DFT results

formula	system	functional	remark	lower-bound log₁₀ uptake-rate ratio, TiN(100)/SiOCH, at 150 °C	lower-bound log₁₀ uptake-rate ratio, TiN(100)/SiOCH, at 250 °C	lower-bound log₁₀ uptake-rate ratio, TiN(100)/SiOCH, at 350 °C	log10(r_TiN(100)/r_SiOCH) upper bound (150 °C)	log10(r_TiN(100)/r_SiOCH) upper bound (250 °C)	log10(r_TiN(100)/r_SiOCH) upper bound (350 °C)
bare TiN(100) versus methylated amorphous SiO2 (a model of SiOCH), with 2.8 Si-CH3 and 1.4 OH per nm²	initial uptake of bis(ethylcyclopentadienyl)ruthenium after the inhibitor pyrrole (100 Pa; a full layer wherever it stays), precursor at 10 Pa	transition-state theory on r2SCAN+rVV10 (no better than guessing on published processes)	this method missed its lab check on sticking probabilities; first steps on ideal surfaces, not a film's selectivity; one patch of a glass that a learned potential made; the limits are for a further step that takes 1 s or no time; the slab may have a lower form; this approach missed its lab check on selectivity; uptake on SiOCH may be too high; uptake on TiN(100) is rough	-17.1	-13.9	-14.5	-5.9	-5.6	-5.4